Computed values

[r²SCAN] orthorhombic calcium metatantalate: low-frequency dielectric constant = 39.8 [experimental value: CaTa2O6 (phase not stated): static permittivity = 21.2 (ceramic, microwave frequency)]